In3Ga3AlAs7 (R3m) / HSE06 / calculated electronic band gap: 0.73 eV
RbAgZnO2 (I4mm), at the lattice parameters of RbKZnO2 / GW (G0W0@HSE06) / calculated electronic band gap: 1.82 eV
KNaS (P63/mmc) / LDA (remark: doubtful: it relaxed to a cell whose proportions differ from the given one's by over 8%) / c13: 18.50 GPa / c33: 19.22 GPa / c44: 23.05 GPa / Voigt-Reuss-Hill Poisson ratio ν_VRH: 0.221 / polycrystalline longitudinal elastic wave velocity v_l: 4.667 km/s / transverse sound velocity v_t of the polycrystalline aggregate: 2.795 km/s
LaAu2Al (R-3m) / PBEsol / cell volume per atom: 22.0 Å³ per atom
HfO2 (Pa-3) / PBEsol (remark: without LO-TO splitting) / maximum zone-center phonon frequency (no LO-TO splitting): 686 cm⁻¹; vs measured: HfO2 (monoclinic, P21/c): highest zone-centre phonon 774 cm⁻¹ (highest Raman-active mode, Raman spectroscopy)
Ta2Al3Sn (Fmmm) / r2SCAN+SOC / E_form: 0.01 eV/atom
LuTiAl6 (P4/mmm) / HSE06 / calculated electronic band gap: 0.00 eV
VClBr3 (Pmn21) / r2SCAN+D3(BJ) / magnetization M: 0.20 μ_B/atom